First-principles data

compound	symmetry	case	method	result
CoCu3Al4	#156	-	PET-OMat-S (machine-learned potential)	lowest q = 0 optical phonon frequency ν_opt (minus sign if imaginary) 49.16 cm^-1
Ir2GeSi	#11	-	MACE-MPA-0 (machine-learned potential)	lowest q = 0 optical phonon frequency ν_opt (minus sign if imaginary) 72.35 cm^-1
aluminum antimonide (AlSb)	-	biaxially strained by +1% in the (111) plane	PBEsol	lowest q = 0 optical phonon frequency ν_opt (minus sign if imaginary) 305.8 cm^-1
L10 AuAg	#123	+1.5% uniaxial deformation along [100]	EAM (force field)	lowest q = 0 optical phonon frequency ν_opt (minus sign if imaginary) 99.69 cm^-1
AuCuIn	#216	-	PBEsol	lowest q = 0 optical phonon frequency ν_opt (minus sign if imaginary) 132.7 cm^-1
CdHgSSe	#156	-0.8% uniaxial deformation along [0001]	PBEsol	lowest q = 0 optical phonon frequency ν_opt (minus sign if imaginary) 26.47 cm^-1
ZrHfO4	#119	using the ZrTiO4 cell parameters	PBE	lowest q = 0 optical phonon frequency ν_opt (minus sign if imaginary) 65.78 cm^-1; average electronic part of the relative permittivity 4.265; mean long-wavelength refractive index 2.065; extraordinary minus ordinary refractive index -0.053
CdF2	-	sheet, +3.2% uniaxial strain along a shortest lattice vector	r2SCAN	lowest q = 0 optical phonon frequency ν_opt (minus sign if imaginary) 247.3 cm^-1
InAl2B2N5	#160	-	PBEsol	lowest q = 0 optical phonon frequency ν_opt (minus sign if imaginary) 72.60 cm^-1
Ba3ZrSn2O9	P4/mmm	-	PBE	lowest q = 0 optical phonon frequency ν_opt (minus sign if imaginary) 70.37 cm^-1; average electronic part of the relative permittivity 4.853; mean long-wavelength refractive index 2.203
CdSn2SSe2	#156	-	PET-OMAD-S (machine-learned potential)	lowest q = 0 optical phonon frequency ν_opt (minus sign if imaginary) 58.72 cm^-1
Ti3MoSi4	Pmmm	-0.75% biaxial strain in the (010) plane	PET-OMat-S (machine-learned potential)	lowest q = 0 optical phonon frequency ν_opt (minus sign if imaginary) -50.02 cm^-1
NaCdSb	#129	-	PBEsol	lowest q = 0 optical phonon frequency ν_opt (minus sign if imaginary) 24.57 cm^-1
Ti2Ag	I4/mmm	on the lattice of Zr2Ag	r2SCAN	lowest q = 0 optical phonon frequency ν_opt (minus sign if imaginary) 70.80 cm^-1
Sc3In2N5	C2/m	-	MACE-MPA-0 (machine-learned potential)	lowest q = 0 optical phonon frequency ν_opt (minus sign if imaginary) 111.7 cm^-1
BaSrGe2O6	#123	-	PBE	lowest q = 0 optical phonon frequency ν_opt (minus sign if imaginary) 112.3 cm^-1